Task: estimate the r²SCAN result for LaHfSi4C2N5 (Cmc21).
Answer: shear modulus μ 138 GPa and modulus of elasticity in tension 340 GPa

Q: What does GGA-PBEsol give for the (1 1 0) surface plane of Pd2Cu2H3 (Cmmm)?
A: The surface formation energy is 0.6 J/m².

Task: estimate the r²SCAN, from the optical spectrum result for Ir4Si5 (P21/m).
Answer: plasma frequency of the conduction electrons 3.53 eV

Task: estimate the r²SCAN+D4 result for the (001) surface of SiB2C4SOClF27 (P1).
Answer: surface formation energy 0.1 J/m²